According to r2SCAN+rVV10, a surface N atom (bonded to 2 H, and to F of the adsorbate; donating an H bond to F, donating an H bond to N; 1.6 Å above the adsorbate-free surface's top heavy atom) beside reacted F2 (split into FH2N (with NH2 from the slab, with no bond to the surface) and F (on Si)) on (0001) surface of β-Si$_{3}$N$_{4}$ with NH$_{2}$ and NH coverages of 6.0 and 6.0 nm⁻² (surface concentration Γ = 0.67 nm⁻²) (remark: other products may be lower) has a shortest bond length N-H of 1.02 Å, a longest bond length N-H of 1.03 Å, a bond length N-F (to the adsorbate) of 1.45 Å, a hydrogen-bond length from H to its acceptor (donated to N) of 2.31 Å and a hydrogen-bond length from H to its acceptor (donated to F) of 2.09 Å.
At the r2SCAN+rVV10 level, a surface N atom (bonded to 2 H, and to Si of the adsorbate; donating an H bond to N; 2.8 Å above the adsorbate-free surface's top heavy atom) beside reacted Si2Cl6 (split into Cl5H2NSi2 (with NH2 from the slab, with no bond to the surface) and Cl (on Al)) on NH$_{2}$/NH$_{3}$-terminated AlN(0001) (3:1, one adsorbate on each top Al atom) (surface concentration Γ = 1.00 nm⁻²) (remark: the slab has an unscreened polarization field; other products may be lower) shows a shortest bond length N-H of 1.01 Å, a longest bond length N-H of 1.02 Å, a bond length N-Si (to the adsorbate) of 1.68 Å and a hydrogen-bond length from H to its acceptor (donated to N) of 2.01 Å.
At the r2SCAN+rVV10 level, an N atom (bonded to 2 H and C, and to Hf of the surface; donating an H bond to O) of intact adsorbed aniline on amino-functionalized (001) facet of monoclinic-phase HfO$_{2}$, carrying 3.8 NH$_{2}$ bridges and 3.8 OH bridges per nm² (surface concentration Γ = 0.95 nm⁻²) (remark: the surface is metastable, as it has a lower form) shows a shortest bond length N-H of 1.01 Å, a longest bond length N-H of 1.02 Å, a bond length N-C of 1.42 Å, a bond length N-Hf (to the surface) of 2.56 Å, a hydrogen-bond length from H to its acceptor (donated to O) of 2.05 Å and a height above the adsorbate-free surface's top heavy atom of 1.1 Å.
At the r2SCAN+rVV10 level, an N atom (bonded to 2 H, and to 2 Ir of the surface) of intact adsorbed NH2 on bare Ir(111) (coverage 0.98 per nm²) shows a shortest bond length N-H of 1.01 Å, a longest bond length N-H of 1.02 Å, a bond length N-Ir (to the surface) of 2.08 Å and a height above the adsorbate-free surface's top heavy atom of 1.7 Å.
According to r2SCAN+rVV10, an N atom (bonded to 2 H and C, and to W of the surface) of intact adsorbed aniline on W(110) (clean surface) (surface concentration Γ = 0.88 nm⁻²) has a shortest bond length N-H of 1.01 Å, a longest bond length N-H of 1.02 Å, a bond length N-C of 1.45 Å, a bond length N-W (to the surface) of 2.28 Å and a height above the adsorbate-free surface's top heavy atom of 2.3 Å.
According to r2SCAN+rVV10, an N atom (bonded to 2 H and N, and to Ga of the surface; donating 2 H bonds to O) of intact adsorbed N2H4 on amorphous InGaZnO4 with 6.9 OH per nm² (coverage 0.86 per nm²) (remark: one small patch, and a learned potential made the glass; the surface is metastable, as it has a lower form) has a shortest bond length N-H of 1.02 Å, a longest bond length N-H of 1.03 Å, a bond length N-N of 1.44 Å, a bond length N-Ga (to the surface) of 2.12 Å, a shortest hydrogen-bond length from H to its acceptor (donated to O) of 2.05 Å and a height above the adsorbate-free surface's top heavy atom of -1.6 Å.
According to r2SCAN+rVV10, a surface N atom (bonded to 2 H and 2 Si; donating an H bond to Cl, donating an H bond to N; 2.1 Å below the adsorbate-free surface's top heavy atom) beside reacted HCl (split into Cl (with no bond to the surface) and H (on N)) on amorphous Si2N2O with 1.7 NH2, 3.4 OH and 3.4 NH per nm² (coverage 0.85 per nm²) (remark: one small patch, and a learned potential made the glass; the surface is metastable, as it has a lower form; other products may be lower) has a shortest bond length N-H of 1.03 Å, a longest bond length N-H of 1.08 Å, a bond length N-Si of 1.79 Å, a hydrogen-bond length from H to its acceptor (donated to N) of 2.01 Å and a hydrogen-bond length from H to its acceptor (donated to Cl) of 1.91 Å.
According to r2SCAN+rVV10, an N atom (in Cl3H2MoN; bonded to 2 H and Mo) of the adsorbed product of the step O-MoCl4* + NH3 → O-MoCl3(NH2)* + HCl (earlier: MoCl5 binds at O-H and loses Cl as HCl) on SiO$_{2}$(101) (α-cristobalite, single SiOH: 4.9 nm⁻²) (surface concentration Γ = 0.61 nm⁻²) (remark: the product may have lower forms) has a shortest bond length N-H of 1.01 Å, a longest bond length N-H of 1.02 Å, a bond length N-Mo of 1.92 Å and a height above the adsorbate-free surface's top heavy atom of 1.3 Å.